Computed values

orthorhombic intermetallic Zr3Co3Zn2Hg in No. 38 (-4.5% biaxial strain parallel to (001)) was studied in HSE06, where its D(E) averaged from about 0.4 eV below to about 0.4 eV above EF equals 0.371 states/eV per atom, its spin polarization around the Fermi energy equals 4.75 % and its largest on-site spin moment equals 1.739 μB. Within r2SCAN+D3(BJ), WNb3S4Se2Te2 in P3m1 is found to have a D(E) averaged from about 0.4 eV below to about 0.4 eV above EF of 0.630 states/eV per atom. μ-Ta6Ni7 was studied in N12, where its D(E) averaged from about 0.4 eV below to about 0.4 eV above EF equals 1.049 states/eV per atom. Within LDA, trigonal Al2 In4 N3 Sb3 in No. 156 (at 1.5 GPa) is found to have a D(E) averaged from about 0.4 eV below to about 0.4 eV above EF of 0.355 states/eV per atom. triclinic ordered ScHf0.5Zr1.5Al3 in No. 1 was studied in N12, where its D(E) averaged from about 0.4 eV below to about 0.4 eV above EF equals 0.777 states/eV per atom. Within HSE06, monoclinic tantalum rhenium telluride (Ta4ReTe10) in No. 8 is found to have a D(E) averaged from about 0.4 eV below to about 0.4 eV above EF of 0.347 states/eV per atom. Sn3Ge7Si2 in Cm was studied in rev-vdW-DF2, where its D(E) averaged from about 0.4 eV below to about 0.4 eV above EF equals 0.134 states/eV per atom. Within PBEsol, monoclinic barium silver gallium oxide (Ba2AgGa2O6) in No. 12 is found to have a D(E) averaged from about 0.4 eV below to about 0.4 eV above EF of 0.186 states/eV per atom. Within HISS, CaNi2Pd2Ga6 in Amm2 is found to have a D(E) averaged from about 0.4 eV below to about 0.4 eV above EF of 0.282 states/eV per atom. tetragonal intermetallic Ta2MoCo6Al3 in No. 123 was studied in mBEEF, where its D(E) averaged from about 0.4 eV below to about 0.4 eV above EF equals 0.574 states/eV per atom. HgInGa4Se8 in P-42m (-0.5% biaxial strain in the (001) plane) was studied in LDA, where its D(E) averaged from about 0.4 eV below to about 0.4 eV above EF equals 0.276 states/eV per atom. orthorhombic barium iron copper oxide (Ba3Fe2CuO8) in No. 47 (at the lattice parameters of Sr3Fe2CuO8) was studied in PBEsol, where its D(E) averaged from about 0.4 eV below to about 0.4 eV above EF equals 0.239 states/eV per atom, its spin polarization around the Fermi energy equals -32.40 % and its largest on-site spin moment equals 2.635 μB.